Simulation summary

At the mBEEF level, the (0001) surface of Ru3Co (P63/mmc) (8.3 Å film) shows a density of states within about 0.2 eV of the Fermi level of 1.090 states/eV per atom.
At the BEEF-vdW level, the (001) surface plane of Au₈Cu (I4/mmm, no. 139) (7.9 Å thick film) shows a density of states within about 0.2 eV of the Fermi level of 0.316 states/eV per atom.
According to HSE12s, the (110) surface of Sc5Co4Sn (P4/mmm) (4.3 Å film) has a density of states within about 0.2 eV of the Fermi level of 0.616 states/eV per atom and a spin polarisation near the Fermi level of -9.66 %.
At the HSE06 level, InSn₂Te₃ (P-3m1, no. 164) shows a density of states within about 0.2 eV of the Fermi level of 0.330 states/eV per atom.
According to r²SCAN, the (100) surface plane of TaNb₆Ru₇ (C2/m, no. 12) (9.2 Å thick film) has a density of states within about 0.2 eV of the Fermi level of 0.751 states/eV per atom.
At the PBEsol level, the (100) surface of Pt4In (I4/m) (12.5 Å film) shows a density of states within about 0.2 eV of the Fermi level of 0.900 states/eV per atom.
At the r²SCAN level, the (10-10) surface plane of La₃Pt₂NiSn₃ (P-62m, no. 189) (13.1 Å thick film) shows a density of states within about 0.2 eV of the Fermi level of 0.487 states/eV per atom.
According to HSE06, the (110) surface plane of Rh₈Cu (I4/mmm, no. 139) (11.3 Å thick film) has a density of states within about 0.2 eV of the Fermi level of 0.953 states/eV per atom.
According to PBEsol, the (110) surface plane of YPd₂Sn (Fm-3m, no. 225) (4.7 Å thick film) (remark: doubtful) has a density of states within about 0.2 eV of the Fermi level of 0.602 states/eV per atom.
At the HSE12 level, the (111) surface plane of body-centered cubic vanadium metal (7.7 Å thick film) shows a density of states within about 0.2 eV of the Fermi level of 0.530 states/eV per atom.
According to vdW-DF3-opt1, Ba₄LaO₅ (I4, no. 79) has a density of states within about 0.2 eV of the Fermi level of 0.212 states/eV per atom.
At the LDA level, the (110) surface plane of Li₂CdSb (Fm-3m, no. 225) (9.5 Å thick film) shows a density of states within about 0.2 eV of the Fermi level of 0.325 states/eV per atom.